First-principles data

bare Ta(110) surface, reaction F* + H* → HF (ligand's removal by adsorbed hydrogen; following HF → F* + H*), slab model with a 1.23 nm² lateral cell; r2SCAN+rVV10 (remark: not checked against measurements); E$_{a}$ 2.95 eV; reverse activation energy from the adsorbed products 0.01 eV; effective energy barrier including the desorption step (largest climb from any state to any later state) 3.36 eV
uncovered (100) face of Si$_{0.5}$Ge$_{0.5}$, reconstructed into asymmetric dimers with primitive (2×2) periodicity, F atom (in F5W; bonded to W; F-W 1.85 Å; one of 3 alike) of reacted WF6 (split into F5W (on Ge and Si) and F (on Si)), adsorbate coverage of 0.82 per nm²; r2SCAN ΔSCF on r2SCAN+rVV10 geometries (remark: not checked against measurements; one random arrangement of the alloy; other products may be lower); F 1s CLS in the initial-state approximation, relative to F bonded to W in isolated WF$_{6}$ molecules -0.69 eV
amorphous indium zinc oxide with an atomic In:Zn ratio of 1:2, O atom (bonded to 1 In and 3 Zn; 2.78 Å from the defect) at interstitial H (charge -1; as H on metal; nearest metals In at 1.8 Å, Zn at 1.9 Å, Zn at 2.1 Å, In at 2.9 Å and In at 2.9 Å); r2SCAN meta-GGA (remark: not checked against measurements; a learned potential made the glass; usually not the lowest form at this charge; without the cell's charged background, about 0.2 eV higher per unit of positive charge; with the core hole its sign may differ); initial-state contribution to the O 1s binding energy shift from the average over O atoms in the defect-free film 0.09 eV; initial-state O 1s core-level binding energy shift relative to the same atom in the defect-free structure -0.18 eV
amorphous In-Ga-Zn-O (In:Ga:Zn = 5:1:6), Zn atom (bonded to 5 O; 3.97 Å from the defect) at interstitial H (charge +1; as a hydroxyl; nearest metals Zn at 2.5 Å, Zn at 2.5 Å, Zn at 2.5 Å, Zn at 2.6 Å and Zn at 2.8 Å); LAK on r2SCAN geometries (remark: such values missed their lab check; a learned potential made the glass; includes a lasting rearrangement of the glass; the sign means little, as η is near 1); ⁶⁷Zn C_Q -24.9 MHz
In$_{2}$O$_{3}$ (Ia-3) at a substitutional I doping level of 1.9×10²¹/cm³ (4.17% of O positions), non-SOC calculation, ordered array of neutral impurities, host at its undoped r2SCAN lattice constants; TASK on r2SCAN geometries (remark: the same calculation in HSE06 missed its lab check); computed doping-induced change in the separation of the host-like conduction and valence band edges -0.001 eV
S_Ni at the Si-terminated NiSi$_{2}$(111)/Ta-terminated WC-type TaN(0001) coincidence interface, Γ = 1/0.88 atoms/nm², 7:12 interface supercell, twisted by 10.9°, TaN lattice strained -1% and -1%; GGA-PBEsol (remark: not checked against measurements; an idealized interface, with no sites tried inside the TaN; the solute relaxes over 1 Å off that site); minimum segregation energy over all sites, relative to a substitutional site in bulk NiSi$_{2}$ (negative if bound) -2.35 eV
OH-terminated α-cristobalite SiO$_{2}$(101) with 4.9 OH nm⁻² as single silanols, reaction O-AlMe(OiPr)* + NH2 → O-AlMe(OCMe2)* + NH3 (hydrogen abstraction by a radical; following O-H* + AlMe2(OiPr) → O-AlMe(OiPr)* + CH4; the grafted Al is bonded to one O and one OH of the surface), simulation box cross-sectional area: 1.63 nm2; rev-vdW-DF2//r2SCAN+rVV10 (remark: not checked against measurements; no other adsorption site was searched); initial-state adsorption energy ΔE$_{ads}$ (negative if energetically favourable) -0.77 eV
CW (space group P-6m2), Cr dissolved, chemical-potential range limited by precipitation of the pure elements or by vacancies forming spontaneously, without other compounds as competing phases; r2SCAN meta-GGA (remark: this method missed its lab check); W-rich equilibrium activation enthalpy of diffusion via V_W, with its most stable site as the zero of energy 10.13 eV; activation energy for W-vacancy-mediated diffusion at equilibrium under C-rich conditions, referenced to the most stable site 9.67 eV
bare surface of noncrystalline Al$_{2}$O$_{3}$, etch step CH2F2(g) → CH2F (on 1 Al and 1 O) + F (on 1 Al) (CH2F2 breaking its C-F bond), simulation box with 1.11 nm² in-plane area; HSE06-D3(BJ)//r2SCAN+rVV10 (remark: not checked against measurements; one patch of a glass that a learned potential made); activation energy E$_{a}$ with respect to the adsorbed reactant state 1.28 eV; transition-state energy relative to the separated reactants 0.60 eV; reverse activation barrier 3.24 eV
Zn-Hf co-doped h-BN-like Al$_{0.75}$Sc$_{0.25}$N (4.17% Zn, 4.17% Hf of cation sites), constrained to be planar, fully relaxed Al$_{32}$Sc$_{12}$Hf$_{2}$Zn$_{2}$N$_{48}$ supercell, one special quasi-random structure; r2SCAN meta-GGA (remark: not checked against measurements); total energy relative to the wurtzite structure 104.4 meV per formula unit
reaction Ti(N(CH3)2)Cl* → TiCl* + N(CH3)2* on Si/Ti-terminated Ti5Si3(0001); r2SCAN+rVV10//rev-vdW-DF2 (remark: this method puts whole depositions too far uphill; run without spin, with rev-vdW-DF2's change with spin added; the program warned about an electronic state); energy change of the surface reaction, each species adsorbed on its own -0.05 eV
β-Si$_{3}$N$_{4}$(0001) with 6.0 NH$_{2}$/nm² and 6.0 NH/nm², band of the symmetric Si-N stretch of NH bonded to two Si (mixed with the motion of the slab's own bonds; one mode per cell) at the reacting site after the step N-H* + SiCl4 → N-SiCl3* + HCl, computational cell 1.5 nm² in area; rev-vdW-DF2 (remark: the product may have lower forms); d$_{avg}$ of the bonds involved in the stretching mode 1.737 angstrom
amorphous indium gallium oxide with an atomic In:Ga ratio of 1:5, O atom (bonded to 1 In and 2 Ga at 1.82 to 2.21 Å) (the 2nd highest in coupling of 3 such), no defects, quench #6; r2SCAN meta-GGA (remark: such values missed their lab check; a learned potential made the glass); ¹⁷O QCC (C_Q) 5.99 MHz; electric field gradient asymmetry parameter 0.44
amorphous indium gallium oxide with an atomic In:Ga ratio of 1:2, O atom (bonded to 2 In and 2 Ga; 3.52 Å from the defect) at an O vacancy holding two H (charge +2; as one H on metal and a hydroxyl; the missing O was bonded to 1 In and 2 Ga; nearest metals Ga at 1.9 Å, In at 2.2 Å, Ga at 2.5 Å, Ga at 2.8 Å and Ga at 3.6 Å); r2SCAN meta-GGA (remark: not checked against measurements; a learned potential made the glass; without the cell's charged background, about 0.2 eV higher per unit of positive charge; with the core hole its sign may differ); initial-state contribution to the O 1s binding energy shift from the average over O atoms in the defect-free film 0.12 eV; initial-state O 1s core-level binding energy shift relative to the same atom in the defect-free structure 0.43 eV
one Ga atom on free-standing monolayer 1H-MoTe2 with one Te vacancy in the upper face, where it lands from above; r2SCAN+rVV10 (remark: this method missed its lab check); Δz from the sheet mid-plane (positive upward) 1.18 angstrom
monoclinic HfO$_{2}$, hafnium vacancy next to hafnium-site tungsten, spin magnetic moments of 1 and 0 μB in charge states -1 and -2, respectively; DD-r2SCAN + one-dimensional multiphonon theory with HSE06 coupling (remark: one charge is never the lowest (negative U); the host also self-traps holes; from an extrapolated curve; near or past the s-wave limit, so it only shows fast capture; such values missed their lab check badly, and real capture can be far faster); hole trapping cross-section at 300 K, direct multiphonon mechanism, trap charge -2 before capture 1.8e-13 cm²
MgO, magnesium vacancy next to magnesium-site aluminum, in the q = -1 charge state; r2SCAN meta-GGA; ⟨q$_{Bader}$⟩ over 2 O atoms at 1.5 Å from the defect centre -1.66 e; ⟨q$_{Bader}$⟩ over 2 O atoms at 2.5 Å from the defect centre -1.69 e; ⟨q$_{Bader}$⟩ over 2 O atoms at 2.7 Å from the defect centre -1.64 e; ⟨q$_{Bader}$⟩ over 2 Mg atoms at 3.2 Å from the defect centre 1.67 e; ⟨q$_{Bader}$⟩ over 2 O atoms at 3.3 Å from the defect centre -1.68 e; ⟨q$_{Bader}$⟩ over 2 O atoms at 3.4 Å from the defect centre -1.64 e
nitrogen on the silicon site near the HfO$_{2}$/silicon(001) interface, d = 1.8 Å into Si, interface 1: upper Si(001)/HfO$_{2}$; HISS (remark: one site in one model; a metastable level in HSE06; includes a wider rearrangement of the stack; its rebonding leaves an atom further out short of a bond; the same calculation in HSE06 missed its lab check); -2/-3 CTL with respect to the VBM of Si 0.98 eV
Si(100)(2×1) with every dimer capped by OH on one atom and H on the other, the OH groups all on the same side of the row, recoil ejection of Si from the surface, single MD trajectory, 14.11 eV outward normal recoil of Si (4 Si-Si surface bonds, depth 3.26 Å below the top atom), cell area 1.18 nm², 0 K; r2SCAN molecular dynamics; sphere-integrated magnetic moment on the Si after 5.57 fs 0.00 Bohr magnetons; sphere-integrated magnetic moment on the Si after 11.74 fs 0.00 Bohr magnetons; sphere-integrated magnetic moment on the Si after 17.58 fs 0.00 Bohr magnetons; sphere-integrated magnetic moment on the Si after 25.47 fs 0.00 Bohr magnetons; sphere-integrated magnetic moment on the Si after 34.33 fs 0.18 Bohr magnetons; sphere-integrated magnetic moment on the Si after 44.18 fs 0.30 Bohr magnetons
AlN, aluminum-site titanium next to nitrogen-site carbon, charge -1, spin 1/2, about Cs symmetry, nucleus: Al with 4 N at 1.87 to 1.90 Å, 3.03 Å from the atom with the most spin, mean of 2 alike; HSE06 hybrid DFT (remark: the isotropic part lacks core polarization); smallest-magnitude principal component of A(²⁷Al) 15.2 MHz; intermediate-magnitude principal value of the ²⁷Al hyperfine tensor 15.9 MHz; ²⁷Al principal hyperfine constant A$_{ii}$ (largest in magnitude) 18.0 MHz
NH$_{3}$(ads) on CN-precovered Ir(111) with a CN areal density of 6.8 × 10^14 cm⁻², slab area 1.03 × 10⁻¹⁴ cm² per cell; rev-vdW-DF2 (remark: the search may have missed a lower arrangement of the layer); Bader net charge Q$_{ads}$ 0.32 e; change in work function due to adsorption -0.20 eV; largest harmonic frequency of the adsorbed species 3327 cm^-1
amorphous Ga-Zn oxide (Ga:Zn = 2:1), Ga atom (bonded to 5 O at 1.87 to 2.04 Å), defect-free, quenched sample 5; HSE06 on r2SCAN geometries (remark: such values missed their lab check; a learned potential made the glass); ⁷¹Ga quadrupole coupling constant (C_Q) 16.5 MHz
HfO$_{4}$Zr (space group Pc), oxygen-site fluorine next to hafnium-site aluminum, polar orthorhombic phase, Hf and Zr in alternate (001) planes, charge -2, on the O site with 2 Hf at 2.04 to 2.13 Å and 1 Zr at 2.17 Å, atom: Al with 5 O at 1.89 to 2.00 Å and 1 F at 1.92 Å, part of the defect; HSE06 ΔSCF on r2SCAN geometries (remark: such values missed their lab check, which had only other elements); Al 2p BE shift referenced to the aluminum-on-hafnium defect with charge -1 0.04 eV
reaction Ti(CH$_{3}$)Cl$_{3}$* → TiCl$_{3}$* + CH$_{3}$* on Si-terminated C54-TiSi$_{2}$(111) precovered with 17.6 Ti per nm², slab area 1.36 × 10⁻¹⁴ cm² per cell; harmonic transition-state theory on optB88-vdW//rev-vdW-DF2 (remark: the same calculation in rev-vdW-DF2 missed its lab check on clean surfaces' barriers; may be too fast, as any rise to the separated fragments isn't counted); log10 of the reaction probability per gas-surface collision at 300 °C 0.0
C (space group Fd-3m), magnesium–vacancy pair, charge -3, spin 1/2, about Ci symmetry, nucleus: C with 4 C at 1.53 to 1.55 Å, 2.42 Å from the atom with the most spin, mean of 4 alike; DD-PBE0 on HSE06 geometries; ¹³C Fermi contact term a 8.74 MHz; ¹³C anisotropic hyperfine parameter b (A∥ = a + 2b) 1.68 MHz; Voronoi atomic spin population ρ 0.012 electrons
surface reaction CH$_{3}$CH$_{2}$I_ads → CH$_{2}$CH$_{2}$I_ads + H_ads on Mo(110) with 5.3 × 10¹⁴ cm⁻² of preadsorbed Br, slab area 1.12 × 10⁻¹⁴ cm² per cell; harmonic transition-state theory on rev-vdW-DF2 (remark: this method missed its lab check on clean surfaces' barriers; the layer rearranges into a higher form than its reference, and a lower one may exist; any barrier to entering the layer is left out; the saddle is mainly another motion than the bond's breaking; further bonds break past the saddle); log10 of the probability of reaction per impinging gas molecule at 300 °C, provided the layer does not block it 0.0
the aqueous cleavage of the Ge-Si bond of Ge(SiH3)(OH)2-SiH3 (a cluster model of SiGe) by water, no further explicit waters, etchant at 1 mol/L, direct path with no adduct; B3LYP-D4/C-PCM (remark: this method missed its lab check; ωB97M-V's barriers for Ge and SiGe are far above those from measured etch rates); increase in Gibbs energy at 25 °C across the pair of points setting the barrier in ωB97M-V 194.9 kJ mol⁻¹
Pt2Al3 (space group P-3m1), free-standing 1.17 nm thick (10-10) film, 10 atomic layers, both faces Al-terminated; PBEsol on rescaled r2SCAN geometries (remark: not checked against measurements); energy per atom relative to the bulk crystal at 0 K (excess atoms referenced to Al metal) 0.242 eV per atom; surface energy per nominal area at 0 K (excess atoms referenced to Al metal) 1.42 J/m^2
amorphous InGaZnO4, reaction Zn-O + H2 → Zn-H + H-O of one molecule with one Zn-O bond, at one 2.06 Å bond picked as typical, with the attacked Zn bonded to 5 O, and the leaving O to 2 Zn and 2 In at angles of 84°, 115° and 138° to the bond; transition-state theory on r2SCAN+rVV10 (remark: not checked against measurements; a learned potential made the glass; may be several orders of magnitude too high; the search is unsure in glasses with a metal; reducing the cations instead may be far more favourable; no tunnelling or back reaction); log10 of the first-order rate constant in s⁻¹ at 25 °C for a molecule adjacent to the bond -2.8; common logarithm of the rate per bond in s⁻¹ at sorption equilibrium with 1 bar of gas at 25 °C -19.3
tin diffusion in the Cu lattice; GGA-PBEsol (remark: the same calculation in r2SCAN missed its lab check); energy difference between substitutional Sn and the most stable state of Sn there 0.00 eV; relative energy of the substitutional Sn–vacancy pair on Cu sites, referenced to the most stable Sn state there 0.91 eV
Al$_{2}$Au (space group Fm-3m), vacancy-mediated tungsten diffusion, Al-site substitutional–vacancy pair, vacancy also on the Al site; optB86b-vdW on r2SCAN geometries (remark: not checked against measurements; activation energies built on it missed their lab check); barrier to long-range 3D migration 2.15 eV; energy of the highest solute–vacancy exchange transition state above the lowest-energy solute–vacancy pair 2.15 eV
a Ge dangling bond (backed by two Si and one Ge) near the interface of SiO2 on relaxed Si0.5Ge0.5(001), 0.5 Å into the Si0.5Ge0.5 from interface 2, total charge 0, reaction: Ge-H → H in one of that atom's back bonds; RPBE (remark: one path at one site in one model; the products have a lower arrangement; the same calculation in HSE06 missed its lab check); reverse energy barrier 0.07 eV; reaction energy ΔE$_{r}$ (E$_{FS}$ − E$_{IS}$) 1.22 eV